{"formula": "Ag5CuSn6", "sg": "R-3, No. 148", "xc": "HSE06 hybrid DFT", "remark": "doubtful: the cell and its end members may not have kept one structure", "mixing energy relative to SnCu and SnAg in the P63/mmc structure [meV per atom]": 4.949}